First-principles data

According to PBEsol, InPdLa (space group P-6m2, hexagonal) has an electronic density of states near the Fermi level (within about 0.2 eV) of 0.761 states/eV per atom and an average Fermi velocity of 4.335 10⁵ m/s.

At the SCAN level, CoMn3W2 (space group R-3m, rhombohedral) shows an electronic density of states near the Fermi level (within about 0.2 eV) of 0.980 states/eV per atom.

At the rVV10 level, MoTiS2Se2 (space group P3m1, trigonal) (+1.5% uniaxial strain parallel to [11-20]) shows an electronic density of states near the Fermi level (within about 0.2 eV) of 0.331 states/eV per atom, a total energy per atom referenced to zero strain of 1.712 meV/atom and a σ_uniaxial (tensile > 0) of 1.871 GPa.

According to LDA, Rh (space group Fm-3m) (+2% biaxial strain in the (110) plane, other dimensions held) has an electronic density of states near the Fermi level (within about 0.2 eV) of 1.426 states/eV per atom and an average Fermi velocity of 5.698 10⁵ m/s.